GGA-PBEsol predicts that Zn substituting for W in D019 WCo3 [P63/mmc] (25% Zn) has a mean density of states in a window of roughly ±0.4 eV centred on E_F of 1.144 states/eV per atom, a spin polarization P close to the Fermi level of -29.80 %, a cell spin magnetic moment of 7.354 μ_B and a largest local magnetic moment (spin contribution) of 0.934 μ_B.